First-principles data

At the the study of a defect (r²SCAN+rVV10, against HSE06's band edges) level, H at an interstitial site in cinnabar (HgS) shows a defect's formation energy in mid-gap, under the growth that favours it of 1.03 eV and a formation energy of interstitial H⁺ at the valence-band top of -0.07 eV.
According to the study of a defect (r²SCAN+rVV10, against HSE06's band edges), Se on Br's site in LaTeBr in Pnma has a defect's formation energy in mid-gap, under the growth that favours it of 0.37 eV.
At the the study of a defect (r²SCAN, against HSE06's band edges) level, Sb on Te's site in Be5Te4Se in I-4 shows a defect's formation energy in mid-gap, under the growth that favours it of 0.51 eV.
According to the study of a defect (r²SCAN, against HSE06's band edges), H at an interstitial site in AsBa2LaO8Zr3 in P4/nmm has a defect's formation energy in mid-gap, under the growth that favours it of 1.26 eV.